Q: What does ωB97M-V//ωB97X-D3(BJ) give for gaseous Hf(NMe2)3(O2CH) (name: tris(dimethylamido)(formato)hafnium) (remark: the ion is at best metastable)?
A: The C 2p share of the extra electron's orbital in the relaxed anion is 51 %, the O 2p share of the extra electron's orbital in the relaxed anion is 28 %, the C 2s share of the extra electron's orbital in the relaxed anion is 6 %, the Hf 5d share of the extra electron's orbital in the relaxed anion is 5 %, the share of the extra electron's orbital in the relaxed anion that lies outside the free atoms' occupied shells is 5 % and the root-mean-square radius of the extra electron's orbital in the relaxed anion is 1.6 Å.

Task: estimate the ωB97M-V//ωB97X-D3(BJ) result for gaseous PtMe3(NH2) (name: amidotrimethylplatinum).
Answer: C 2p share of the extra electron's orbital in the relaxed anion 53 %, Pt 5d share of the extra electron's orbital in the relaxed anion 23 %, N 2p share of the extra electron's orbital in the relaxed anion 11 %, C 2s share of the extra electron's orbital in the relaxed anion 6 % and root-mean-square radius of the extra electron's orbital in the relaxed anion 2.0 Å